Simulation summary

Crystal  Space group  Case  Theory  Surface energy [J/m²]
NaBi$_2$TaO$_6$(100) surface  Pa$\bar{3}$  -  r2SCAN  0.77
HBr (hydrogen bromide)  Pnma  (101) surface plane  r2SCAN+D4  0.10